Task: estimate the SevenNet-l3i5 (machine-learned potential) result for monoclinic silver metagermanate (Ag$_2$GeO$_3$) (Cc).
Answer: E$_f$ -0.82 eV atom⁻¹